Simulation summary

defect complex V_O + 2 H near the heterointerface of an amorphous Al2O3 film on amorphous InGaZn4O7, 0.2 Å deep in a-Al2O3, measured from interface 1 | HISS (remark: one site in one model; the passivant doesn't stay bonded at the defect; a nearby site is lower; a lower state of another sort isn't counted; its depth differs with its charge; the same calculation in HSE06 missed its lab check) | Et − Ev (+4/+2), a-InGaZn4O7: 1.83 eV
oxygen interstitial close to the amorphous HfO2/amorphous InGaZn4O7 interface, 4.3 Å deep in the a-HfO2 layer measured from interface 1, with bonds to 2 Hf and 1 O when charged +2, and to 3 Hf when charged -2 | HSE (remark: one site in one model; a metastable level; the glass itself may hold the carrier; not converged with the cell's size; this method missed its lab check) | Et − Ev (+2/0), a-InGaZn4O7: 0.97 eV | Et − Ev (-1/-2), a-InGaZn4O7: 1.48 eV | separation between the amorphous InGaZn4O7 conduction-band edge and the -1/-2 trap level, EC − Et: 0.99 eV | Et − Ev (-1/-2), a-HfO2: 1.31 eV | separation between the amorphous HfO2 conduction-band edge and the -1/-2 trap level, EC − Et: 4.24 eV